Computed values

compound & space group & theory & remark & result \\
\hline
CsCl3 & R-3m & G0W0@r2SCAN (with r2SCAN's spin-orbit coupling added) & - & calculated lowest direct G₀W₀ quasiparticle gap including SOC 5.45 eV; calculated minimum direct gap minus fundamental gap from G0W0 with spin-orbit coupling 0.12 eV \\
PbBr2Cl2 & C2/m & r2SCAN+rVV10 & without LO-TO splitting & top zone-centre optical mode 260 cm-1 \\
Sr2SiSe4 & P21 & r2SCAN+rVV10 & - & volume per atom 27.7 Å3/atom \\
La2CBr & R-3m & DFT (r2SCAN) & - & transport spin polarization (negative if minority spins dominate) 0.0 %; lowest Drude plasma frequency in any crystal direction 1.13 eV; maximum plasma frequency over all directions 3.89 eV; resistivity × mean free path (ρλ) 23.2 10⁻¹⁶ Ω m²; resistivity × electron MFP, best axis 16.2 10⁻¹⁶ Ω m²; resistivity–mean free path product along the least favorable axis 167.5 10⁻¹⁶ Ω m² \\
Rh3H8 & I4/mmm & DFT (r2SCAN) & - & volume per atom 6.7 Å3/atom \\
AlTcTh & Imma & r2SCAN+rVV10 & - & volume per atom 19.7 Å3/atom \\
Ca4Bi2Te3Cl2 & P-3m1 & HSE06 with spin-orbit coupling & - & energy gap E$_g$ from HSE06 with spin-orbit interaction 0.50 eV; topological bandgap E$_g$,topo (HSE06) 0.50 eV \\
Cl$_2$HgLi$_2$S & Cmc2$_1$ & r2SCAN+rVV10 & - & maximum electromechanical coupling coefficient k_t² 5.4 %; highest longitudinal piezoelectric charge constant 9.8 pC/N; maximum longitudinal piezoelectric constant e$_{33}$ 0.45 C/m2; maximum effective transverse piezoelectric coefficient e$_{31}$,f 0.27 C/m2; largest g$_{33}$ over all crystal orientations 136.6 mV m/N; highest thin-film figure of merit for energy harvesting (e31,f²/ε) 1.3 GPa \\